Simulation summary

Crystal, Case, Method, Remark, Zero-point correction to the activation barrier (from the start of the path) [eV], Zero-point correction to E_TS − E(separated reactants) [eV]
(101)-oriented alpha-cristobalite SiO2 with a silanol number of 4.9 OH/nm2 (all single silanols), "reaction Ta-O-H* + SiH3(NiPr2) → Ta-O-SiH3* + HNiPr2 (next cycle's ligand exchange; following O-H* + TaCl5 → O-TaCl4* + HCl and then O-TaCl4* + H2O → O-TaCl3(OH)* + HCl and then O-TaCl3(OH)* + H2O → O-TaCl2(OH)2* + HCl and then O-TaCl2(OH)2* + H2O → O-TaCl(OH)3* + HCl and then O-TaCl(OH)3* + H2O → O-Ta(OH)4* + HCl; the grafted Ta is bonded to one O and one OH of the surface), 1.63 nm² supercell", r2SCAN+rVV10, the saddle covers only a later part of the step, 0.04, 0.11